Within MACE-MPA-0 (machine-learned potential), Pb2SSe in P2_1/m (+2.4% uniaxial strain along [001]) is found to have an E_strain of 2.111 meV/atom and a σ (uniaxial, tension positive) of 1.008 GPa.
YSi3 in Pm-3m (at 10 GPa) was studied in DFT (PBE), where its minimum optical phonon frequency ω_min at the Γ point (imaginary modes negative) equals -107.6 cm-1.
Within GLLB-SC, Ge3SiO8 in C2 (+3% uniaxial strain along [100]) is found to have a computed bandgap energy of 6.53 eV.
Within SevenNet-0 (machine-learned potential), BaCuGaP2 in I-4m2 is found to have a bulk modulus B0 of 49 GPa.
Ga4TeSe2S in P3m1 was studied in PET-MAD-S 1.6+D3(BJ) (machine-learned potential), where its G_VRH equals 21.08 GPa, its Hill Young's modulus EH equals 52.64 GPa, its elastic stiffness coefficient c11 equals 94.19 GPa, its elastic stiffness coefficient c12 equals 24.97 GPa, its elastic stiffness coefficient c13 equals 11.84 GPa and its elastic stiffness coefficient c33 equals 48.89 GPa.
Within DFT (PBE), Fe3CoB4 in Imm2 (remark: doubtful: it includes the strain energy of another functional's geometry) is found to have a heat of formation of -0.35 eV/atom.
Within SevenNet-l3i5 (machine-learned potential), C5Si7 in P3m1 is found to have a heat of formation of 0.40 eV/atom.
ZnCl2 in R-3m was studied in vdW-DF-C09 (remark: without LO-TO splitting), where its highest Γ-point phonon frequency equals 263 cm-1.
Within LDA (VWN), Cu2NiSn in Pm (+1.5% shear strain between [001] and [010]) is found to have a DOS within ~0.2 eV of EF of 0.433 states/eV per atom.
Within DFT (PBEsol), BaSrZr2O6 in Pmm2 (-3% uniaxial strain along [100]) (remark: doubtful) is found to have a hole conductivity effective mass (directional harmonic mean) of 1.637 m₀.
GeS2 in P6222 (on the lattice of SiS2) was studied in DFT (PBEsol), where its avg. NN distance rNN equals 2.195 Å and its average nearest-neighbor distance at the 4-coordinate Ge site equals 2.195 Å.
Within DFT-LDA, rock-salt VC (at 5 GPa) (remark: without LO-TO splitting) is found to have a highest Γ-point phonon frequency of 593 cm-1.
Within PBE+D3(BJ), KLaSn2O6 in P4/mmm (-1% uniaxial strain along [001]) (remark: doubtful) is found to have a hole conductivity effective mass (directional harmonic mean) of 1.944 m₀.
Within MACE-MPA-0 (machine-learned potential), InAlPAs in R3m (remark: without LO-TO splitting) is found to have a highest Γ-point phonon frequency of 361 cm-1.
IrNi3GeSi3 in Pm (+0.75% biaxial strain in the (001) plane) was studied in DFT (PBEsol), where its DOS within ~0.2 eV of EF equals 0.282 states/eV per atom, its E_strain equals 1.268 meV/atom and its avg. in-plane stress (+ = tension) equals 2.208 GPa.
Within DFT (PBE), TaTiSi2 in Pmc2_1 (remark: doubtful: it includes the strain energy of another functional's geometry) is found to have a heat of formation of -0.59 eV/atom.